Calculated properties

PBE run on ScLuY₂O₆ [P3m1, no. 156] finished: lattice parameter a = 3.573 Å, unit-cell edge length c = 11.59 Å
PBE run on hexagonal ZnS, substitutional P impurity at the S site, substitution level 1/18 finished: lattice parameter a = 3.839 Å, unit-cell edge length c = 6.332 Å, average distance from the impurity site to the 4 nearest atoms = 2.324 Å, relative change in volume per atom = 0.112 %
PBE run on ordered In₀.₅Ga₀.₅P₀.₅As₀.₅ [Cm, no. 8], substitutional Hg impurity at the In site (next to 1 As and 3 P), substitution level 1/9 finished: lattice parameter a = 13.70 Å, length of lattice vector b = 4.120 Å, unit-cell edge length c = 11.72 Å, average distance from the impurity site to the 4 nearest atoms = 2.568 Å, relative change in volume per atom = -0.237 %
PBE run on ordered Si₀.₅Ge₀.₅ [Fm3̄m, no. 225] finished: lattice parameter a = 5.236 Å, crystal density = 4.661 g/cc, ⟨d_NN⟩ = 2.618 Å, mean bond length at the Ge site for 6-fold coordination = 2.618 Å